Calculated properties

a-Se-Ge-In (27 at.% Ge and 18 at.% In, balance Se) by r²SCAN with HSE06's shift (remark: a learned potential made the glass; this method failed a lab check: Tauc gap, between like materials) → theoretical Tauc gap energy ET 1.041 eV
a-Zr-Ti-O (cation ratio Zr:Ti = 62:38) by r²SCAN+rVV10 (remark: a learned potential made the glass) → ρ 4.98 g/cm^3